## α-Ti₂O₃, uniaxially strained by +1% along [11-20]
GGA-PBE results
remark: doubtful
average DOS within approximately ±0.2 eV of the Fermi level: 0.407 states/eV per atom

## Li3N-type Na₃N, shear strain of +3.38% between the [0001] and [1-100] directions
PBE+D3(BJ) results
remark: doubtful: the cell isn't fully relaxed
average DOS within approximately ±0.2 eV of the Fermi level: 0.088 states/eV per atom
strain energy per atom: 1.211 meV per atom
shear component of the stress tensor: 0.312 GPa

## MoSb (P-6m2, hexagonal)
LAK results
average DOS within approximately ±0.2 eV of the Fermi level: 0.402 states/eV per atom
average Fermi velocity: 5.979 10⁵ m/s
direction-averaged Drude plasma frequency: 4.367 eV
ab-plane unscreened plasma frequency: 4.197 eV
free-carrier plasma energy in the c direction: 4.689 eV
direction-averaged ρλ: 15.54 10⁻¹⁶ Ω m²

## Zn2GaSi (Fm-3m), at 8 GPa
GGA-PBEsol results
remark: doubtful: the k-mesh, or the interpolation on it, may be too coarse
average DOS within approximately ±0.2 eV of the Fermi level: 0.411 states/eV per atom
average Fermi velocity: 11.30 10⁵ m/s

## ErReAg4 (F-43m)
GGA-PBE results
average DOS within approximately ±0.2 eV of the Fermi level: 3.080 states/eV per atom
spin polarisation in the vicinity of the Fermi level: -83.26 %
max. atomic spin moment ms: 2.495 Bohr magnetons

## AuCuSn₈ (C222, orthorhombic), biaxially strained by -0.5% in the (001) plane
optB88-vdW results
average DOS within approximately ±0.2 eV of the Fermi level: 0.454 states/eV per atom
strain energy per atom: 0.401 meV per atom
half-trace of the in-plane stress tensor (compression negative): -0.481 GPa

## TiPtSiGe (Pmn2₁, orthorhombic), uniaxially strained by +2% along [100]
r²SCAN results
remark: doubtful: the average over energy may be far from the value at the Fermi level itself, and can even change the other way
average DOS within approximately ±0.2 eV of the Fermi level: 0.348 states/eV per atom

## Co₂Cu₂AlGaAs₂ (Pm, monoclinic), biaxially strained by +2.4% in the (100) plane
optB88-vdW results
average DOS within approximately ±0.2 eV of the Fermi level: 0.426 states/eV per atom

## AuNiPdSn (P3m1, trigonal), biaxially strained by -2% in the (11-20) plane
GGA-PBEsol results
remark: doubtful: the k-mesh, or the interpolation on it, may be too coarse
average DOS within approximately ±0.2 eV of the Fermi level: 0.496 states/eV per atom

## cubic V₃Si, biaxially strained by +1% in the (111) plane
GGA-PBEsol results
average DOS within approximately ±0.2 eV of the Fermi level: 1.485 states/eV per atom
strain energy per atom: 2.082 meV per atom
half-trace of the in-plane stress tensor (compression negative): 2.743 GPa

## TlCrTe₂ (P4/mmm, tetragonal)
GGA-PBE results
average DOS within approximately ±0.2 eV of the Fermi level: 0.458 states/eV per atom
average Fermi velocity: 6.580 10⁵ m/s
spin polarisation in the vicinity of the Fermi level: 25.15 %
max. atomic spin moment ms: 3.670 Bohr magnetons

## Fe₃Co₄ (R-3m, rhombohedral), uniaxially strained by +2.4% along [11-20]
LDA results
average DOS within approximately ±0.2 eV of the Fermi level: 1.624 states/eV per atom
strain energy per atom: 8.743 meV per atom
uniaxial stress (tension positive): 11.77 GPa

## CoNiGeSi (Pmm2, orthorhombic), +2.4% biaxial strain in (010), no Poisson relaxation
AM05 results
average DOS within approximately ±0.2 eV of the Fermi level: 0.458 states/eV per atom
average Fermi velocity: 3.451 10⁵ m/s
spin polarisation in the vicinity of the Fermi level: -34.43 %
max. atomic spin moment ms: 0.343 Bohr magnetons
strain energy per atom: 14.69 meV per atom
half-trace of the in-plane stress tensor (compression negative): 8.586 GPa

## TiSi (Cmmm, orthorhombic)
r²SCAN results
average DOS within approximately ±0.2 eV of the Fermi level: 0.540 states/eV per atom
average Fermi velocity: 4.818 10⁵ m/s

## V2Ir3Cu3 (P-4m2), at 10 GPa
PW91 results
average DOS within approximately ±0.2 eV of the Fermi level: 0.974 states/eV per atom

## Ge₂In₂STe₄ (Cm, monoclinic)
GGA-PBE results
average DOS within approximately ±0.2 eV of the Fermi level: 0.297 states/eV per atom

## Na₂AgBiSb₂ (P-4m2, tetragonal)
GGA-PBEsol results
remark: doubtful
average DOS within approximately ±0.2 eV of the Fermi level: 0.060 states/eV per atom

## FeCoB₂ (Pmc2₁, orthorhombic), biaxially strained by -1.2% in the (001) plane
SCAN results
average DOS within approximately ±0.2 eV of the Fermi level: 0.321 states/eV per atom
spin polarisation in the vicinity of the Fermi level: -45.60 %
max. atomic spin moment ms: 1.514 Bohr magnetons

## Mo₃Re (P4/mmm, tetragonal)
LDA (VWN) results
average DOS within approximately ±0.2 eV of the Fermi level: 0.852 states/eV per atom
average Fermi velocity: 5.257 10⁵ m/s

## KLaAl₂Ge₂ (Pmm2, orthorhombic)
r²SCAN results
average DOS within approximately ±0.2 eV of the Fermi level: 0.381 states/eV per atom

## NbMoS₂Se₂ (P-6m2, hexagonal), biaxially strained by -1.5% in the (0001) plane
rev-vdW-DF2 results
average DOS within approximately ±0.2 eV of the Fermi level: 0.507 states/eV per atom
strain energy per atom: 6.791 meV per atom
half-trace of the in-plane stress tensor (compression negative): -3.533 GPa

## Ti₃MoCN (Imm2, orthorhombic), uniaxially strained by -3% along [010]
AM05 results
average DOS within approximately ±0.2 eV of the Fermi level: 0.582 states/eV per atom

## MnFe₆Pt (P4/mmm, tetragonal)
GGA-PBEsol results
remark: doubtful
average DOS within approximately ±0.2 eV of the Fermi level: 1.171 states/eV per atom
spin polarisation in the vicinity of the Fermi level: 14.17 %
max. atomic spin moment ms: 2.315 Bohr magnetons

## Ta₃S₄ (C2/m, monoclinic)
r²SCAN results
average DOS within approximately ±0.2 eV of the Fermi level: 0.399 states/eV per atom